## intermetallic BaMg₂Zn₃ (Cmcm)
r²SCAN results
remark: elastically unstable
crystallographic density D_x: 4.46 g/cm³